Computed values

Na₂Ga₂S₃ (C2/m); r2SCAN, of the electrons alone, at long wavelengths; refractive index n 2.196; birefringence δ 0.109
Cs3BiBr6 (P42/m); r2SCAN, of the electrons alone, at long wavelengths; refractive index n 1.807; birefringence δ 0.003